Calculated properties

Calculations on wurtzite CdTe in P63mc (+1% uniaxial strain along [0001], other dimensions held) with LDA yield a lowest optical phonon at the zone centre (negative if imaginary) of 28.15 cm⁻¹. With optB88-vdW, we obtain for YTa2Si2C in P4/mmm, tetragonal (in the YMo2Si2C lattice) a density of states within about 0.2 eV of the Fermi level of 0.427 states/eV per atom. Calculations on Cu2GeO2 in C2/c with HSE06 yield a calculated smallest direct gap of 2.687 eV. With r²SCAN+D4, we obtain for In4P3Sb in Amm2 (+1.5% biaxial strain in the (100) plane) a volume of 28 Å³ per atom. Calculations on ordered Ta0.5Nb1.5PN in Cm, monoclinic with r2SCAN yield a formation energy of -0.9 eV per atom. Calculations on Hf4AgZnN2 in P-6m2, hexagonal with MS-PBEl yield a density of states within about 0.2 eV of the Fermi level of 0.477 states/eV per atom. With PBEsol, we obtain for Hf2Ti4CN5 in P3m1, trigonal a volume of 10 Å³ per atom. With rev-vdW-DF2, we obtain for Ag2ZnPbTe4 in I-4, tetragonal (remark: doubtful: it includes the strain energy of another functional's geometry) a formation energy of -0.1 eV per atom.